Calculated properties

We ran PET-OMat-S (machine-learned potential) on tetragonal ZnAgVO4 [I-4, No. 82] and found that its polycrystalline shear modulus in the Voigt-Reuss-Hill approximation is 17.90 GPa, its VRH-averaged elastic modulus E is 47.58 GPa, its elastic modulus C11 is 72.66 GPa, its elastic modulus C12 is 44.15 GPa, its elastic modulus C13 is 33.32 GPa and its elastic modulus C33 is 56.93 GPa.
We ran PET-OMAD-S (machine-learned potential) on tetragonal ZnAl2SnSb4 [I-42m, No. 121] and found that its elastic modulus C44 is 32.43 GPa, its Poisson's ratio (Voigt–Reuss–Hill average) is 0.273, its longitudinal acoustic velocity (polycrystalline average) is 3.963 km s⁻¹, its speed of sound (shear waves, polycrystal) is 2.214 km s⁻¹ and its Debye temperature derived from elastic moduli is 236.1 K.
When trigonal ordered InAs0.25Sb0.75 [P3m1, No. 156] is calculated with DFT-HSE06, the mean atomic volume is 33 A^3/atom.
We ran DFT-HSE06 on orthorhombic ordered CdS0.2Te0.8 [Imm2, No. 44] and found that its ρ is 5.537 g/cc, its average nearest-neighbor distance ⟨dNN⟩ is 2.726 Å, its lattice parameter along the a axis is 4.542 Å, its cell parameter along the b axis is 22.78 Å, its unit-cell parameter c is 6.404 Å and its nearest-neighbor distance averaged over Cd atoms is 2.681 Å.